DFT results

Q: What does r2SCAN give for intermetallic La5PdZn4 (P4/mmm, No. 123)?
A: The La-5d N(EF) per eV per La atom is 1.24, the La-4f N(EF) per eV per La atom is 0.13, the Pd-4d N(EF) per eV per Pd atom is 0.15 and the Zn-3d N(EF) per eV per Zn atom is 0.019.

Task: estimate the HSE06 result for Mg5Se4S (Immm).
Answer: theoretical direct band gap 2.69 eV and theoretical SOC-corrected band gap 2.64 eV

Q: What does r2SCAN give for double perovskite Ba2DyReO6?
A: The σ_abs/V for a small spherical nanoparticle in water at λ = 400–700 nm is 0.27 μm²/μm³ and the σ_abs/V for a small spherical nanoparticle in water at λ = 700–1350 nm is 9.7 μm²/μm³.

Task: estimate the r2SCAN result for intermetallic Sr5AuZn2 (I4/mcm, No. 140).
Answer: average Bader charge of Sr 1.13 e, average Bader charge of Au -2.50 e and average Bader charge of Zn -1.50 e

Q: What does r2SCAN give for Al2CrS4 (P-1)?
A: The largest magnetic moment from the spin density integrated over an atomic sphere is 3.37 μB.

Task: estimate the r2SCAN result for Eu5O4(SeO3)2Cl3 (C2/m).
Answer: per-atom electron population of the occupied Cl(3p) states 5.5, Cl 3p-band center vs. VBM (occupied states) -1.83 eV, per-atom electron population of the occupied O(2p) states 4.8 and O 2p-band center vs. VBM (occupied states) -2.85 eV

Task: estimate the r2SCAN+U result for NaMnPdO4 (sodium manganese palladium oxide) (Imma, No. 74).
Answer: enthalpy of formation -1.43 eV/atom

Task: estimate the HSE06 result for C12H12HgI2N2 (P-1, No. 2).
Answer: theoretical band gap 3.20 eV